First-principles data

When Sc3PtSi3 [Pnma] is calculated with DFT (r2SCAN), the density is 5.71 g/cm³, the decomposition energy (negative if stable) is -8 meV per atom, the atomisation energy per atom is 5.59 eV per atom and the DOS(E<sub>F</sub>) is 0.54 per eV per atom.

When the sodium interstitial in Pb<sub>3</sub>TiO<sub>5</sub> [P2<sub>1</sub>, monoclinic] is calculated with the study of a defect (r2SCAN, against HSE06's band edges, with one trapped carrier's self-interaction removed), the formation energy of the defect with the Fermi level at mid-gap, under growth conditions that favour it is 1.24 eV and the formation energy of the interstitial with the Fermi level at midgap, referenced to the pure element is -0.41 eV.

We ran DFT (r2SCAN) on a (111) slab of Cu<sub>2</sub>ZrSn [Fm-3m, cubic] and found that its γ<sub>surf</sub> is 0.89 J m⁻².

When double perovskite Sr<sub>2</sub>ScSbO<sub>6</sub> [P2<sub>1</sub>/c, monoclinic] is calculated with hybrid DFT (HSE06), the calculated lowest direct bandgap is 5.71 eV and the calculated E<sub>g</sub> (with SOC) is 5.71 eV.